formula	symmetry	system	theory	Ir Mössbauer shift δ (w.r.t. Ir metal) [mm/s]
tetragonal Nb2IrSi2	P4/mbm, #127	193Ir Mössbauer effect	r²SCAN	0.06
SrIrAl5	P4/mmm	193Ir Mössbauer spectrum	r²SCAN	0.71
Ba6IrS2I3	C2/m	193Ir Mössbauer spectrum	r2SCAN+rVV10	2.97
Ir2Zn5Ga	Immm	193Ir Mössbauer spectrum	r²SCAN	-0.11
orthorhombic LaIrZn3	Cmcm, #63	193Ir Mössbauer effect	r²SCAN	1.19
SrCoIrO6	P312	193Ir Mössbauer spectrum	r²SCAN	1.25
Sc2IrAuC	P4/mmm	193Ir Mössbauer spectrum	r²SCAN	1.17
Sc3Ir2Pt	P4/mmm	193Ir Mössbauer spectrum	r²SCAN	1.23